RPBE gives Ta_Co substitution at the Σ11 (113)[1-10] STGB in CaF2-type CoSi2 (1.07 at/nm² of solute) (remark: not checked against measurements) an E_seg (best site, relative to the matching site in bulk CoSi2, negative if bound) of -2.05 eV.